DFT results

MACE-MPA-0 (machine-learned potential) gives TaTiAl10 [R-3] (-1.5% biaxial strain in the (11-20) plane) a total energy per atom referenced to zero strain of 5.365 meV atom⁻¹ and an average of the two in-plane principal stresses (tension taken as positive) of -3.750 GPa.
DFT (PBEsol) gives Sc2O3 (scandium sesquioxide) [R-3c, #167] a computed direct gap E_g,dir of 4.265 eV. Measurements on Sc2O3 (bixbyite, Ia-3) find a band gap of 6.3 eV.
DFT (r2SCAN) gives Mo6NbTa5 [Immm, #71] (under biaxial strain of -3% in the (100) plane) a longest Mo bond length in the first coordination shell of 2.829 Å and an ε_⊥ (normal to the (100) plane) of 3.401 %.
hybrid DFT (HSE06) gives ilmenite nickel titanium trioxide [R-3, #148] (remark: not the ground state) a computed energy band gap of 3.93 eV.